## hexagonal Al4SiC4
r2SCAN results
thermal pressure at 300 K (a): 2.2 MPa/K
thermal pressure at 300 K (b): 2.2 MPa/K
thermal pressure at 300 K (c): 3.0 MPa/K

## B2 CoAl (Pm-3m)
r2SCAN results
mean phonon frequency (Co): 232 cm-1
mean phonon frequency (Al): 334 cm-1